{"formula": "Ir2CoZn", "sg": "P4mm", "case": "(110) surface, 5.7 Å film", "xc": "BEEF-vdW", "total magnetic moment per atom [μB/atom]": 0.49}
{"formula": "Co₅FeZr₆", "sg": "Cmmm", "case": "(010) surface plane, 6.7 Å thin film", "xc": "r²SCAN", "total magnetic moment per atom [μB/atom]": 0.25}
{"formula": "Sc₂CF₂", "sg": "P3̄m1", "case": "Si on the C site, x_Si = 25%", "xc": "HISS", "computed maximum bandgap in the neighbourhood of the Fermi energy [eV]": 1.239, "computed gap between the highest occupied and lowest unoccupied levels [eV]": 1.239}
{"formula": "V₅Ti", "sg": "Cmmm", "case": "(100) surface plane, 4.3 Å thin film", "xc": "HSE03", "computed band gap [eV]": 0.00}
{"formula": "MgCd5S4Te2", "sg": "Cm", "case": "Zn substituting for Cd (site 3 of 5), 1 in 15", "xc": "PET-OMAD-S (machine-learned potential)", "energy of substitution [eV]": -0.24}
{"formula": "CrMo₂WN₄", "sg": "P6̄m2", "case": "(112̄0) surface plane, 5.6 Å thin film", "xc": "r²SCAN", "remark": "doubtful", "N(E) within ~0.2 eV of EF [states/eV per atom]": 0.558}
{"formula": "CoIr", "sg": "P3̄m1", "case": "(101̄0) surface plane, 9.2 Å thin film", "xc": "GGA-PBEsol", "γ_surf [J/m2]": 2.68}
{"formula": "Al₂BN₃", "sg": "Amm2", "xc": "r²SCAN+rVV10", "remark": "doubtful: the cell and its end members may not have kept one structure", "E_mix (ref. BN and AlN, both P6̄m2) [meV atom⁻¹]": 120.1}
{"formula": "InNiY", "sg": "P6̄2m", "case": "(101̄0) surface plane, 12.7 Å thin film", "xc": "r²SCAN", "mean nearest-neighbor separation [angstrom]": 2.731, "vertical distance between the film's topmost and bottommost nuclei [angstrom]": 11.20, "minimum distance between any two atoms [angstrom]": 2.646}
{"formula": "Pb₅SnO₈", "sg": "P1̄", "xc": "M06-HF", "computed band gap [eV]": 9.82}
{"formula": "NiSr₂Si₃", "sg": "Pmm2", "case": "neutral Si on the Ni site, 24-atom supercell", "xc": "MS1", "N(E) within ~0.4 eV of EF [states/eV per atom]": 0.394}
{"formula": "GaInSc₄ON₅", "sg": "Cm", "case": "large pair separation", "xc": "GGA-PBEsol", "energy of the pair relative to the two isolated defects [eV]": 0.213}
{"formula": "Au4In5Sn3", "sg": "Cm", "xc": "r²SCAN", "N(E) within ~0.4 eV of EF [states/eV per atom]": 0.325}
{"formula": "PdNiSn2", "sg": "P-3m1", "case": "(10-10) surface, 10.4 Å film", "xc": "BEEF-vdW", "E_vac − EF [eV]": 4.51}
{"formula": "Ga₂InScO₆", "sg": "Imm2", "xc": "HSE", "formation energy [eV/atom]": -2.31}
{"formula": "La₈P₃Se₅", "sg": "R3̄m", "case": "neutral Se monovacancy (site 3 of 3), relative to the pure elements, supercell of 32 atoms", "xc": "r²SCAN+rVV10", "remark": "doubtful: it includes the strain energy of another functional's geometry", "formation energy E_f [eV]": 5.15}
{"formula": "Sc₂Se", "sg": "P3̄m1", "case": "neutral O interstitial, relative to the pure elements, supercell of 27 atoms", "xc": "MACE-MPA-0 (machine-learned potential)", "formation energy E_f [eV]": -5.35}
{"formula": "ZnN6", "sg": "P1", "case": "C substituting for N (site 5 of 8), 1 in 24", "xc": "HISS", "computed gap between the highest occupied and lowest unoccupied levels [eV]": 3.058, "net spin magnetic moment per cell [μB]": 1, "largest local spin magnetic moment μ_spin [μB]": 0.325}
{"formula": "SnInCu₂", "sg": "Pmmn", "case": "(100) surface plane, 6.1 Å thin film", "xc": "GGA-PBEsol", "γ_surf [J/m2]": 1.03}
{"formula": "OsBa₂H₆", "sg": "Fm3̄m", "case": "neutral H monovacancy, 36-atom supercell", "xc": "r²SCANh", "computed maximum bandgap in the neighbourhood of the Fermi energy [eV]": 1.744, "computed gap between the highest occupied and lowest unoccupied levels [eV]": 1.744, "net spin magnetic moment per cell [μB]": 1, "largest local spin magnetic moment μ_spin [μB]": 0.272}
{"formula": "La3AuZn2", "sg": "P4/mmm", "xc": "HSE", "remark": "doubtful: it includes the strain energy of another functional's geometry", "formation energy [eV/atom]": -0.50}
{"formula": "Ba2SrMg3O6", "sg": "C2", "xc": "GGA-PBEsol", "⟨ε∞⟩": 3.624, "isotropically averaged refractive index n(λ → ∞)": 1.904}
{"formula": "ordered Hf₀.₁₂₅Zr₀.₂₅Ti₀.₆₂₅N", "sg": "R3m", "xc": "PBEsol+DMFT", "largest paramagnetic-state d-shell local moment at long times [μB]": 0.104, "largest instantaneous d-shell magnetic moment [μB]": 1.436}
{"formula": "Co2Al2Ge", "sg": "P-3m1", "case": "neutral Ge-on-Al antisite, 30-atom cell", "xc": "AM05", "N(E) within ~0.4 eV of EF [states/eV per atom]": 0.573}
{"formula": "Ir₂RuNb", "sg": "P4/mmm", "case": "neutral Nb on the Ru site, relative to the pure elements, supercell of 32 atoms", "xc": "SOGGA", "remark": "doubtful: it includes the strain energy of another functional's geometry", "formation energy E_f [eV]": 0.02}
{"formula": "GaGe₂Sb", "sg": "I4̄2d", "case": "(110) surface plane, 4.2 Å thin film", "xc": "PET-OMat-S (machine-learned potential)", "γ_surf [J/m2]": 0.59}
{"formula": "ordered TaMo₀.₅W₀.₅SiC₃", "sg": "Cm", "xc": "GGA-PBEsol", "mean atomic volume [A^3/atom]": 12.2}
{"formula": "Cd₃LiRbO₄", "sg": "Cm", "case": "(010) surface plane, 5.5 Å thin film", "xc": "r²SCAN", "VBM depth below vacuum [eV]": 4.70}
{"formula": "TaHfC₂", "sg": "R3̄m", "case": "Ti on the Ta site, 1 of 7 replaced", "xc": "PET-OMAD-S (machine-learned potential)", "energy of substitution [eV]": -0.44}
{"formula": "LaScAl4", "sg": "F-43m", "xc": "r²SCAN", "N(E) within ~0.4 eV of EF [states/eV per atom]": 0.566}
{"formula": "VKS₂O₈", "sg": "R3̄", "xc": "LDA+U", "largest local spin magnetic moment μ_spin [μB]": 1.877}
{"formula": "Cs₄HClBr₂", "sg": "P2/m", "case": "Te on the Br site (site 2 of 2), 1 of 8 replaced", "xc": "DD-r²SCANH", "remark": "doubtful", "computed maximum bandgap in the neighbourhood of the Fermi energy [eV]": 3.101}